{"formula": "CoPt4", "sg": "R-3m", "xc": "PBEsol", "bulk modulus [GPa]": 273}
{"formula": "Ta2V4FeIr", "sg": "Pm", "xc": "PBEsol", "bulk modulus [GPa]": 243}